An O atom (bonded to 4 Zn; 2.94 Å from the defect) at an O vacancy holding one H (charge -1; as H on metal; the missing O was bonded to 1 In and 3 Zn; nearest metals Zn at 1.8 Å, Zn at 2.2 Å, In at 2.3 Å, Zn at 2.5 Å and Zn at 3.1 Å) in amorphous ternary oxide containing indium and zinc in a mole ratio of 1 to 5 was studied in LAK on r2SCAN geometries (remark: such values missed their lab check; a learned potential made the glass; it may ionize in a larger cell; metals trap two of the electrons, and in HSE06 such forms are almost never as stable as charge +1), where its ¹⁷O quadrupole coupling constant (C_Q) equals -2.66 MHz. Within LAK on r2SCAN geometries, an O atom (bonded to 1 Ga and 2 Zn; 3.94 Å from the defect) at an O vacancy (charge +2; the missing O was bonded to 1 In and 3 Zn; nearest metals Zn at 1.9 Å, Zn at 2.1 Å, In at 2.2 Å, Zn at 2.5 Å and Zn at 3.6 Å) in amorphous multicomponent oxide with In, Ga and Zn cations in a mole ratio of 1:1:4 (remark: such values missed their lab check; a learned potential made the glass) is found to have a ¹⁷O quadrupole coupling constant (C_Q) of 4.65 MHz. Within transition-state theory on rev-vdW-DF2//r2SCAN+rVV10, the reaction O-AlMe(OiPr)* + H2O + H2O → O-Al(OH)(OiPr)* + CH4 + H2O (co-reactant's ligand exchange; following O-H* + AlMe2(OiPr) → O-AlMe(OiPr)* + CH4; the grafted Al is bonded to one O and one OH of the surface) on low-cristobalite SiO2(101) with 4.9 single silanol groups per square nanometre (A = 1.63 nm² per surface cell) (remark: r2SCAN+rVV10 missed its lab check on barriers) is found to have a log10[k(100 °C)/s⁻¹], starting from the adsorbed state of -1.3, a log10[k(200 °C)/s⁻¹], starting from the adsorbed state of 1.5, a log10[k(300 °C)/s⁻¹], starting from the adsorbed state of 3.4 and a log10[k(400 °C)/s⁻¹], starting from the adsorbed state of 4.6. Within PW6B95-D3(BJ)//ωB97X-D3(BJ), the gas-phase silylation MoHCp(CO)3 + SiH4 → Mo(SiH3)Cp(CO)3 + H2 (remark: not checked against measurements) is found to have a ΔHr(T = 298 K) of -34.2 kJ mol⁻¹.